Calculated properties

[r2SCAN] Ta5Ti3 [Im-3m]: mass density = 12.38 g/cm³, average distance from each atom to its closest neighbor = 2.837 Å, lattice constant a = 6.553 Å, Ti-site bond length averaged over the 8 nearest neighbours = 2.837 Å